Calculated properties

Q: What does DFT-PBEsol give for SrMgLaIn (space group F-43m)?
A: The DOS near EF (about ±0.2 eV) is 0.699 states/eV per atom, the average vF is 3.026 10⁵ m/s, the Voigt–Reuss–Hill shear modulus is 21.28 GPa, the VRH Young's modulus is 53.28 GPa, the C11 is 49.93 GPa and the C12 is 28.68 GPa.

Q: What does AM05 give for Ca9TeSe2C9 (space group P-62m) (remark: doubtful)?
A: The average electron effective mass is 1.23 m₀.

Task: estimate the SevenNet-0 (machine-learned potential) result for Fe substituting for Mo (next to 6 Mo, 4 Nb and 4 Ti) in Ti2NbMo3 (space group C2) (1 in 12).
Answer: substitutional energy 0.3 eV

Q: What does DFT-HSE06 give for a (010) slab of Ta4W3 (space group Cm) (d_slab = 8.0 Å)?
A: The workfunction is 4.0 eV.

Q: What does r2SCAN+rVV10 give for S substituting for N (next to 1 As) in Mg2AsN3 (space group Cmc21) (1 in 24)?
A: The computed widest gap in the density of states around EF is 2.403 eV and the computed E_gap (HOMO-LUMO) is 0.280 eV.

Q: What does DFT-HSE06 give for a slab model of the (110) surface of Ru3Ir2NiAl2 (thickness ≈ 8 Å, indices referred to the ordered cell, Ti substituted for the outermost Al)?
A: The DOS near EF (about ±0.2 eV) is 0.537 states/eV per atom.

Task: estimate the optB86b-vdW result for a (100) slab of Pd6Cu2Ge (space group C2/m) (d_slab = 8.0 Å) (remark: doubtful).
Answer: DOS near EF (about ±0.2 eV) 0.669 states/eV per atom

Q: What does DFT-PBEsol give for the (100) surface of PrAu2Si2 (space group I4/mmm) (8.5 Å film)?
A: The max. atomic spin moment ms is 2.255 μ_B.